Computed values

Compound; Case; Theory; Remark; Result
a-In-Zn-O (cation ratio In:Zn = 1:2); "Zn atom (bonded to 4 O; 1.64 Å from the defect) at an O vacancy (charge +2; the missing O was bonded to 1 In and 3 Zn; nearest metals Zn at 1.6 Å, Zn at 2.2 Å, Zn at 2.2 Å, In at 3.2 Å and In at 3.3 Å)"; HSE06 on r²SCAN geometries; "such values missed their lab check; a learned potential made the glass; includes a lasting rearrangement of the glass"; ⁶⁷Zn quadrupolar coupling constant C_Q 23.7 MHz
amorphous In-Ga-Zn-O (In:Ga:Zn = 2:1:3); "Zn atom (neighbours O at 1.92, 1.98 and 2.01 Å; H at 1.75 Å; nearest metal Zn at 2.68 Å; 1.75 Å from the defect) at an O vacancy holding one H (charge -1; as H on metal; the missing O was bonded to 1 In and 3 Zn; nearest metals Zn at 2.0 Å, Zn at 2.2 Å, In at 2.2 Å, Zn at 2.4 Å and Zn at 3.2 Å)"; HSE06 on r²SCAN geometries; "such values missed their lab check; a learned potential made the glass; it may ionize in a larger cell; metals trap two of the electrons, and in HSE06 such forms are almost never as stable as charge +1"; "⁶⁷Zn quadrupolar coupling constant C_Q -10.1 MHz; quadrupole asymmetry parameter η 0.76"